{"compound": "Sc2SiTe", "space_group": "R-3m, No. 166", "system": "+1% biaxial strain in the (10-10) plane", "method": "r2SCAN meta-GGA", "lattice constant a [Å]": 3.981, "lattice constant c [Å]": 20.33, "density [g/cm³]": 4.348, "mean distance to the nearest neighbour [Å]": 2.791, "shortest distance from Te to its first shell of neighbours [Å]": 2.997, "longest distance from Te to its first shell of neighbours [Å]": 3.012}
{"compound": "GaAl3Zn4As4O4", "space_group": "P1, No. 1", "method": "HSE06 hybrid DFT", "calculated band gap [eV]": 1.36}
{"compound": "HgMgNi4Fe2N2", "space_group": "I4/mmm, No. 139", "method": "DFT-LDA", "density of states within about 0.4 eV of the Fermi level [states/eV per atom]": 0.917, "spin polarisation near the Fermi level [%]": -23.10, "largest spin moment on one atom [μB]": 1.802}
{"compound": "Zn3CdSSe2Te", "space_group": "P1", "system": "-0.8% uniaxial strain along [001]", "method": "DFT (PBEsol)", "volume [Å³ per atom]": 24.1}
{"compound": "Au5Mn", "space_group": "P-62m, No. 189", "system": "+6.75% shear strain between [0001] and [1-100]", "method": "r2SCAN meta-GGA", "remark": "without LO-TO splitting", "highest zone-center phonon frequency [cm⁻¹]": 170}
{"compound": "ZnAu2Sr2Si5", "space_group": "Amm2, No. 38", "method": "MACE-MPA-0 (machine-learned potential)", "volume [Å³ per atom]": 20.1}
{"compound": "AuAsO2", "space_group": "P2_1/m, No. 11", "system": "+0.8% biaxial strain in the (001) plane", "method": "r2SCAN meta-GGA", "remark": "doubtful: this method may have relaxed the cell to another structure than the given one; without LO-TO splitting", "highest zone-center phonon frequency [cm⁻¹]": 732}
{"compound": "In2YCsI4Br2", "space_group": "P1, No. 1", "system": "+1% uniaxial strain along [001]", "method": "DFT-LDA", "remark": "doubtful: it relaxed to a cell whose proportions differ from the given one's by over 8%", "energy relative to the unstrained cell [meV/atom]": -0.687, "uniaxial stress, positive in tension [GPa]": -0.057}
{"compound": "SnBeSb2", "space_group": "I-42d, No. 122", "method": "PET-OMAD-S (machine-learned potential)", "formation energy [eV per atom]": 0.03}
{"compound": "ScInO2", "space_group": "R-3m, No. 166", "method": "HSE06 hybrid DFT", "lowest optical phonon at the zone centre (negative if imaginary) [cm⁻¹]": 115.4}
{"compound": "Na2SnF6", "space_group": "P-31m", "method": "SG4", "elastic constant C33 [GPa]": 64.39, "elastic constant C44 [GPa]": 29.99, "Poisson's ratio (Hill average)": 0.268, "longitudinal speed of sound in a polycrystal [km/s]": 4.328, "transverse speed of sound in a polycrystal [km/s]": 2.437, "elastic Debye temperature [K]": 334.3}
{"compound": "CoMnZrGe", "space_group": "F-43m, No. 216", "method": "DFT (PBEsol)", "shear modulus (Hill average) [GPa]": 86.83, "Young's modulus (Hill average) [GPa]": 227.4, "elastic constant C11 [GPa]": 325.3, "elastic constant C12 [GPa]": 135.7, "elastic constant C44 [GPa]": 81.87, "Poisson's ratio (Hill average)": 0.309}
{"compound": "TeSe3O8", "space_group": "Ama2, No. 40", "system": "-1% uniaxial strain along [010]", "method": "r2SCAN+rVV10+SOC", "volume [Å³ per atom]": 14.8}
{"compound": "AlBN2", "space_group": "R3m, No. 160", "system": "+3% biaxial strain in the (0001) plane", "method": "SOGGA11", "volume [Å³ per atom]": 8.5}
{"compound": "ZnPt3CaSr", "space_group": "R3m, No. 160", "system": "at 15 GPa", "method": "revTPSS", "volume [Å³ per atom]": 17.0}
{"compound": "Ti5WC4Si2", "space_group": "P3m1, No. 156", "method": "SevenNet-l3i5 (machine-learned potential)", "lowest optical phonon at the zone centre (negative if imaginary) [cm⁻¹]": 58.84}